DFT results

Formula; Symmetry; System; Theory; Remark; Result
TiCoNiAl; P4mm; -; optB88-vdW; -; "DOS within ~0.4 eV of E_F 0.871 states/eV per atom; spin polarisation of the electronic states near the Fermi level 2.32 %; maximum local spin moment 0.516 μB"
O6RuSr2Zr; I4/m, #87; substitutional F impurity at the O site (6-fold site), 16.7% F substitution; LDA; -; "DOS within ~0.4 eV of E_F 0.416 states/eV per atom; spin polarisation of the electronic states near the Fermi level -42.32 %; total magnetization of the cell 0.958 μB; maximum local spin moment 0.630 μB"
In5IrLa; P4/mmm, #123; substitutional Ag impurity at the Ir site, 1 out of 4; PBEsol; -; DOS within ~0.4 eV of E_F 0.407 states/eV per atom
NbS8W3; Pmm2, #25; neutral missing S atom (site 1 of 4), 24-site supercell; revPBE; doubtful; DOS within ~0.4 eV of E_F 0.268 states/eV per atom
In3AsSb2; P3m1; Se substituting for As, 1 in 4; PBEsol; -; DOS within ~0.4 eV of E_F 0.119 states/eV per atom
P2Ta; I4/mmm, #139; neutral antisite Ta on the P sublattice, 27-site supercell; PBE; -; DOS within ~0.4 eV of E_F 0.422 states/eV per atom
SrPd2Ge2; I4/mmm; -; r2SCAN; -; DOS within ~0.4 eV of E_F 0.516 states/eV per atom
AlCNbTi; P-6m2, #187; neutral He interstitial defect, 32-site supercell; PBEsol; -; DOS within ~0.4 eV of E_F 0.354 states/eV per atom
SbY; Immm, #71; -; LDA; -; DOS within ~0.4 eV of E_F 0.169 states/eV per atom
rock-salt TaC; Fm-3m; -; r2SCAN; -; DOS within ~0.4 eV of E_F 0.298 states/eV per atom
NbRu4TaTi2; P4/mmm, #123; neutral antisite Ru on the Ta sublattice, 32-site supercell; RPBE; -; DOS within ~0.4 eV of E_F 0.782 states/eV per atom
HfN3TiZr; P3m1, #156; at a (0001) biaxial strain of +1.5%; LDA; -; DOS within ~0.4 eV of E_F 0.338 states/eV per atom
TaNbC2; P-6m2; neutral Ta vacancy, 36-atom cell; PBE; -; DOS within ~0.4 eV of E_F 0.585 states/eV per atom
Ge2Si4W3; I4/mmm, #139; substitutional Al impurity at the Ge site, 25% Al substitution; r²SCAN+rVV10; doubtful; DOS within ~0.4 eV of E_F 0.195 states/eV per atom
Al2Rh; Fm-3m, #225; -; revTPSS; -; DOS within ~0.4 eV of E_F 0.421 states/eV per atom
AuPd; R-3m, #166; neutral missing Au atom, 32-atom supercell under +0.8% (0001) biaxial strain ({111} of the parent cubic lattice); PBEsol; -; DOS within ~0.4 eV of E_F 0.720 states/eV per atom
Cu; Fm-3m; Pd substituting for Cu, 1 in 27; PBE; -; DOS within ~0.4 eV of E_F 0.280 states/eV per atom
Al2CoRu; R-3m, #166; substitutional Pd impurity at the Co site, 1 out of 8; PBEsol; -; DOS within ~0.4 eV of E_F 0.567 states/eV per atom
Al3Zr; C2/m, #12; -; LDA; -; DOS within ~0.4 eV of E_F 0.263 states/eV per atom
L12 Ni3Pd; Pm-3m, #221; -; PBE; -; "DOS within ~0.4 eV of E_F 1.534 states/eV per atom; spin polarisation of the electronic states near the Fermi level -66.18 %; maximum local spin moment 0.725 μB"
LiCrRu2; Fm-3m; Ir substituting for Ru, 1 in 16; LDA; -; DOS within ~0.4 eV of E_F 0.780 states/eV per atom
Mo3N4V; P-3m1, #164; -; vdW-DF-C09; -; DOS within ~0.4 eV of E_F 0.443 states/eV per atom
CGeSi2; P3m1, #156; substitutional N impurity at the C site, 1 out of 9; PBE; -; DOS within ~0.4 eV of E_F 0.220 states/eV per atom
SiTi; Cmmm, #65; neutral missing Si atom, 32-site supercell; r2SCAN; -; DOS within ~0.4 eV of E_F 0.621 states/eV per atom
1T-S2Ti; -; neutral Ti self-interstitial, 27-atom supercell at +3% (0001) epitaxial strain; PBE+D3(BJ); -; DOS within ~0.4 eV of E_F 0.480 states/eV per atom
GeSiTi; Fdd2, #43; -; vdW-DF-C09; -; DOS within ~0.4 eV of E_F 0.359 states/eV per atom
rock-salt InN; Fm-3m; neutral In interstitial, 32-atom cell; PBE; doubtful; DOS within ~0.4 eV of E_F 0.164 states/eV per atom
Au4In6K; P-6m2, #187; substitutional Cd impurity at the In site (4-fold site), 16.7% Cd substitution; PBEsol; -; DOS within ~0.4 eV of E_F 0.326 states/eV per atom
HfSe4Ti; P-3m1, #164; neutral missing Ti atom, 24-site supercell; PBE+D3(BJ); -; DOS within ~0.4 eV of E_F 0.402 states/eV per atom
Lu2CoAl8; Cmmm; -; PBE; -; DOS within ~0.4 eV of E_F 0.305 states/eV per atom
GaSiV6; Pm-3, #200; substitutional Cu impurity at the Ga site, 1 out of 4; SCAN; -; DOS within ~0.4 eV of E_F 1.232 states/eV per atom
Mo2Si8TaTi; C222, #21; -; revTPSS; -; DOS within ~0.4 eV of E_F 0.370 states/eV per atom